formula; space group; case; functional; result
AgCuSe; Cmcm, orthorhombic; +3.6% shear strain between [001] and [100]; DFT-PBEsol; "strain energy E_s 1.071 meV per atom; τ 0.510 GPa"
ordered In₀.₄Ga₀.₄Al₀.₂N; R3m, rhombohedral; +3% uniaxial strain along [11-20]; DFT (LDA); "strain energy E_s 8.423 meV per atom; uniaxial normal stress (compression negative) 8.714 GPa"
Sc₂LuAlO₆; P6̄m2, hexagonal; +1.5% uniaxial strain along [0001]; PET-OMat-S (machine-learned potential); "strain energy E_s 1.684 meV per atom; uniaxial normal stress (compression negative) 2.948 GPa"
ordered LiTa₀.₅Nb₀.₅O₃; R3, rhombohedral; +1.2% biaxial strain in the (0001) plane; PET-OMAD-S (machine-learned potential); "strain energy E_s 1.995 meV per atom; average in-plane normal stress (+ tensile, − compressive) 2.487 GPa"
Sn₃PtSe₈; P3̄m1, trigonal; +0.8% biaxial strain in the (0001) plane; rev-vdW-DF2; "strain energy E_s 1.102 meV per atom; average in-plane normal stress (+ tensile, − compressive) 0.896 GPa"
CdZnSe2; P3m1; -2% uniaxial strain along [1-100]; PET-OMat-S (machine-learned potential); "strain energy E_s 1.638 meV per atom; uniaxial normal stress (compression negative) -0.984 GPa"
Co₂InSb; P2₁, monoclinic; -0.75% uniaxial strain along [001]; DFT-r2SCAN; "strain energy E_s 0.356 meV per atom; uniaxial normal stress (compression negative) -0.869 GPa"
GaAlNP; Pmm2; +1.5% uniaxial strain along [100]; DFT-PBEsol; "strain energy E_s 1.869 meV per atom; uniaxial normal stress (compression negative) 2.766 GPa"
Mo2SSe3; -; sheet, +0.8% biaxial strain in its plane; Stillinger-Weber (force field); "strain energy E_s 1.591 meV per atom; average in-plane stress σ_2D (+ tensile, − compressive) 1.012 N/m"
MgFeO₃; R3̄, rhombohedral; +2% uniaxial strain along [0001], other dimensions held; PET-OMat-S (machine-learned potential); "strain energy E_s 2.778 meV per atom; uniaxial normal stress (compression negative) 4.156 GPa"
Cd4ZnS3Se2; R3m; +0.8% biaxial strain in the (0001) plane; MACE-MPA-0 (machine-learned potential); "strain energy E_s 0.855 meV per atom; average in-plane normal stress (+ tensile, − compressive) 0.640 GPa"
Ti₃HfCN₃; Amm2, orthorhombic; +2.25% biaxial strain in the (100) plane, other dimensions held; GFN1-xTB (tight binding); "strain energy E_s 15.33 meV per atom; average in-plane normal stress (+ tensile, − compressive) 10.14 GPa"